Calculated properties

Within hybrid DFT (HSE06), the (Ti_Hf + F_O) complex in monoclinic hafnium(IV) oxide (charge 0, spin 1/2, on the O site with 3 Hf at a mean 2.08 Å, about C1 symmetry, nucleus: Ti with 6 O at 2.00 to 2.32 Å and 1 F at 2.21 Å, part of the defect and with the most spin) (remark: not checked against measurements; the sign means little, as η is near 1) is found to have a ⁴⁷Ti QCC of -48.9 MHz and an electric field gradient asymmetry parameter of 0.95.

The reaction O-La(C5H5)2* + O3 → O-La(C5H5)(C5H5O3)* (oxidant's insertion; following O-H* + LaCp3 → O-La(C5H5)2* + CpH; the grafted La is bonded to two O and two OH of the surface) on hydroxylated α-cristobalite SiO2(101) with 4.9 single silanols per nm² (1.63 nm² cell) was studied in r2SCAN+rVV10 (remark: its electronic state is in doubt), where its ΔZPE_ads before reaction equals 0.03 eV.

The recoil ejection of SiO3 from the surface of initially bare β-Si3N4(10-10), then modified (2 N replaced by 3 O: 3.0 per nm²) (kick along the outward normal to the group SiO3 as a whole with ligands that it shared with its neighbours, which has 1 Si-N and 3 O-Si bonds to the surface and whose Si lies 1.04 Å below the highest atom, 1.32 nm² cell at 0 K, one trajectory after a recoil of 27.13 eV) was studied in r2SCAN molecular dynamics, where its mag. moment on the SiO3 (atomic spheres, 6.58 fs) equals 0.00 μ_B, its mag. moment on the SiO3 (atomic spheres, 13.52 fs) equals 0.00 μ_B, its mag. moment on the SiO3 (atomic spheres, 22.25 fs) equals 0.00 μ_B, its mag. moment on the SiO3 (atomic spheres, 31.61 fs) equals 0.00 μ_B, its mag. moment on the SiO3 (atomic spheres, 42.15 fs) equals 0.64 μ_B and its mag. moment on the SiO3 (atomic spheres, 52.75 fs) equals 0.84 μ_B.

The point defect Y_Al in ScAl (Pm-3m) (rich limits set by the pure elements or spontaneous vacancies, ignoring other compounds) was studied in optB86b-vdW on r2SCAN geometries (remark: not checked against measurements), where its solution energy of Y under Sc-rich conditions, relative to bulk Y equals 0.70 eV and its solution energy of Y under Al-rich conditions, relative to bulk Y equals 1.65 eV.

Within HSE06 on r2SCAN geometries, a Zn atom (bonded to 4 O; 2.66 Å from the defect) at interstitial H (charge -1; as H on metal; nearest metals In at 1.9 Å, In at 2.0 Å, Zn at 2.7 Å, In at 3.2 Å and In at 3.4 Å) in amorphous In-Zn-O with In:Zn = 5:1 (remark: such values missed their lab check; a learned potential made the glass; usually not the lowest form at this charge) is found to have a nuclear quadrupole coupling constant C_Q of ⁶⁷Zn of -13.7 MHz.

The etch step (*Ge)2(*GeCl)SiCl + Cl2(g) → (*Ge)(*GeCl)SiCl2 + *GeCl (Cl2 breaking the Si-Ge back bond; Ge in place of three of the site's Si neighbours) on silicon (100) surface in the 2×1 reconstruction with one chlorine atom at each end of every dimer (1.18 nm² cell) was studied in r2SCAN+rVV10 (remark: not checked against measurements), where its energy of adsorption before reaction (negative = favourable) equals -0.18 eV and its reaction energy ΔEr (product relative to isolated reactants) equals -1.39 eV.

an excess Ge atom in non-crystalline Si2N2O (charge 0, mean over cells) was studied in HSE06 on r2SCAN geometries (remark: not checked against measurements; a learned potential made the glass; a lower path may be missing; the guest binds to a flaw of the glass in some cells), where its effective migration barrier over 10 Å, measured from the lowest site equals 3.51 eV.

Within hybrid DFT (HSE06), an O atom (bonded to 2 Si at 1.60 to 1.61 Å with an angle of 145°; 7.5 Å from the defect's centre; 4.9 Å into the amorphous SiO2 from the other interface) at interstitial H (charge +1; 1.3 Å into the amorphous SiO2 from the interface) in a stack of (001)-oriented monoclinic HfO2 on amorphous SiO2 (remark: one small model of the interface) is found to have a ground-state O partial charge from intrinsic atomic orbitals of -0.92 e.

Within harmonic transition-state theory on rev-vdW-DF2, the reaction Mo((CH3)3CN)2Cl2* → Mo(CH3C(CH2)(CH3)N)((CH3)3CN)Cl2* + H* on Mo(110) precovered with 9.1 NH per nm² (1.75 nm² cell) (remark: this method missed its lab check on clean surfaces' barriers; the layer rearranges into a higher form than its reference, and a lower one may exist; the layer has a lower arrangement that the search missed; may be too fast, as any rise to the separated fragments isn't counted) is found to have a log10 kf(200 °C) in s⁻¹ of 3.7, a log10 kf(300 °C) in s⁻¹ of 5.3 and a log10 kf(400 °C) in s⁻¹ of 6.4.

Within r2SCAN-D4/SMD//B3LYP-D4, water-induced Ti–O bond scission in aqueous Ti(OH)3-OTi(OH)3 (a molecular model of TiO2) (3 further explicit waters, in pure water, hydrolysis) (remark: this method missed its lab check; the change with temperature is unreliable; the metal has fewer neighbors than in many solids, so may react far more easily than its film; the metal may hold too few waters; ωB97M-V's barriers on metals are below measured ones; forms with a further bridge, which can be much lower, were left out) is found to have a per-bond log10 TST rate (rate in s⁻¹) in water alone at T = 80 °C of 5.9.

Pca2₁ Hf0.75Zr0.25O2 with 3.12% Mg on cation sites, compensated by vacancies on 1.56% of O sites (stress-free, one quasi-random Hf23Zr8MgO63 cell) was studied in r2SCAN+rVV10 (remark: not checked against measurements), where its a-axis lattice constant equals 5.232 Å, its cell length b equals 5.026 Å and its lattice parameter c equals 5.064 Å.

Vanadium incorporated on the In sublattice in ordered In0.125Al0.875N (Cm) (an ordered alloy) was studied in hybrid DFT (HSE06), where its shortest V–N bond length, q = +2 equals 1.80 Å, its off-centre displacement of the V atom at charge +2 equals 0.02 Å, its shortest V–N bond length, q = +1 equals 1.86 Å, its off-centre displacement of the V atom at charge +1 equals 0.04 Å, its shortest V–N bond length, q = 0 equals 1.95 Å and its off-centre displacement of the V atom at charge 0 equals 0.04 Å.

Within harmonic transition-state theory on optB88-vdW//rev-vdW-DF2, the reaction CHCCHCHCCH2C* → CHCCHCHC* + CH2C* on Ir(100) (remark: the same calculation in rev-vdW-DF2 missed its lab check on barriers) is found to have a log10 kf(200 °C) in s⁻¹ of 2.8, a log10 kf(300 °C) in s⁻¹ of 4.7, a log10 kf(400 °C) in s⁻¹ of 6.1 and a log10 kb (s⁻¹ per site, unit coverages) at 300 °C of 5.4.

The reaction O-H* + O-Hf(NEtMe)3* → (O)2Hf(NEtMe)2* + HNEtMe (later ligand exchange; following O-H* + Hf(NEtMe)4 → O-Hf(NEtMe)3* + HNEtMe; the grafted Hf is bonded to one O and two OH of the surface) on α-Al2O3(0001), hydroxylated, 15.3 bridging OH groups/nm² (1.37 nm² cell) was studied in r2SCAN+rVV10 (remark: this method missed its lab check on barriers; the path ends above the lowest product, and the step's own rise may be far lower), where its overall activation energy, largest rise from any state to a later one, with desorption included equals 1.02 eV.

A Si atom (bonded to 4 O at 1.61 to 1.64 Å; 3.5 Å from the defect's centre; 2.4 Å into the amorphous SiO2 from the interface) at interstitial H (charge +1; 2.0 Å into the amorphous SiO2 from the interface) in a stack of amorphous ZrO2 on amorphous SiO2 was studied in HSE06 ΔSCF (remark: atoms' shifts narrowly missed their lab check; one small model of the interface; the frozen core made Si's shifts 12% too large in test molecules), where its Si 2p CLS vs. the same atom with the defect absent equals 0.16 eV.

Sb on Y's site in cubic Y2O3 (Ia-3) (in its lowest form at each charge) was studied in DFT (r2SCAN) (remark: not checked against measurements), where its lowest principal elastic dipole moment at charge -2 and EF = Ev (positive sign: defect expands the lattice) equals 10.5 eV, its intermediate principal component of the defect elastic dipole in charge state -2, Fermi energy at the valence-band maximum, positive for a defect that expands the host equals 14.5 eV and its largest principal value of the elastic dipole tensor in charge state -2 with the Fermi level at the VBM (positive for lattice expansion) equals 15.0 eV.

Within rev-vdW-DF2, SiH3SiH2 on Si-precovered Ru(10-15) (5.9 Si/nm²) (1.35 nm² cell) (remark: this method missed its lab check on clean surfaces; an adsorbate has partly split; an adsorbed state may be short-lived; the clean surface was searched harder than the layer) is found to have a ΔE_ads relative to the clean surface (positive = weaker adsorption) of 0.39 eV.

One He atom in non-crystalline MgAl2O4 (at one cell's bottleneck, in a ring of 3 Al, 1 Mg and 4 O atoms, centred 1.79 Å from the nearest atom of the undisturbed glass, closest contact He to Al 1.87 Å) was studied in r2SCAN+rVV10 (remark: not checked against measurements; a learned potential made the glass), where its energy barrier for permeation from the gas phase to the highest saddle point on the most favourable path through the glass equals 1.71 eV, its overall diffusion barrier along the optimal minimum-energy path (MEP) through the glass, referenced to the lowest-energy site equals 1.67 eV and its ΔZPE (permeation barrier) equals 0.09 eV.

germanium-silicon bond oxidation by an aqueous etchant of H2O2 plus HCl in the GeH(SiH3)(OH)-SiH3 cluster used to model SiGe (3 further explicit waters, etchant at 1 mol/L, its parts already together, multistep oxidation) was studied in r2SCAN-D4/SMD//B3LYP-D4 (remark: this method missed its lab check; ωB97M-V's barriers for Ge and SiGe are far above those from measured etch rates), where its overall free-energy barrier ΔG‡ (25 °C, largest climb from the reactants or any earlier minimum) equals 75.1 kJ mol⁻¹ and its per-bond log10 TST rate (rate in s⁻¹) for 1 M preassociated etchant at T = 25 °C equals -0.4.

a Ge vacancy near the interface of pseudomorphic Ge on Si(001) (3.6 Å into the Ge from interface 1, at a site bonded to 4 Ge, Fermi level at the VBM of Ge, against Ge) was studied in hybrid DFT (HSE06) (remark: one site in one model; not checked against measurements), where its formation energy, charge state 0 equals 1.78 eV, its formation energy, charge state -1 equals 1.85 eV and its formation energy, charge state -2 equals 2.12 eV.

Within RPBE, a lone Al atom adsorbed on Ta(110) with both in-plane lattice constants expanded by 3% (remark: not checked against measurements) is found to have an Ea for hopping along the fast-diffusion direction of 0.488 eV.

Pca2₁ HfO2 with 6.25% Ba on cation sites, compensated by vacancies on 3.12% of O sites ((001) film at -2% biaxial strain, one quasi-random Hf30Ba2O62 cell, uniform polarization reversal with oxygen crossing the cation planes, through Pbcm) was studied in r2SCAN+rVV10 (remark: not checked against measurements), where its switching barrier Eb equals 127.4 meV per formula unit, its energy of the switched state relative to the initial state, with the dopant sites unchanged equals 0.0 meV per formula unit and its switched charge density along c divided by two (Ps) equals 59.2 μC/cm2.

An O atom (bonded to 4 Zn at 1.88 to 2.05 Å) in amorphous Ga-Zn-O with Ga:Zn = 1:5 (defect-free, quenched sample 5) was studied in HSE06 on r2SCAN geometries (remark: such values missed their lab check; a learned potential made the glass), where its NQCC C_Q for ¹⁷O equals 2.75 MHz.

A Ga atom (with a share of the trapped electrons; neighbours O at 1.88, 1.91 and 2.04 Å; nearest metal Zn at 2.37 Å; 5.64 Å from the defect) at interstitial H (charge -1; as a hydroxyl; nearest metals Ga at 2.4 Å, Ga at 2.4 Å, Ga at 2.6 Å, Ga at 2.9 Å and Ga at 3.0 Å) in amorphous Ga-Zn-O with Ga:Zn = 2:1 was studied in LAK ΔSCF on r2SCAN geometries (remark: not checked against measurements; a learned potential made the glass; metals trap two of the electrons; includes a lasting rearrangement of the glass; without the cell's charged background, about 0.2 eV higher per unit of positive charge), where its Ga 2p binding energy relative to the average for gallium in the defect-free film equals -0.65 eV.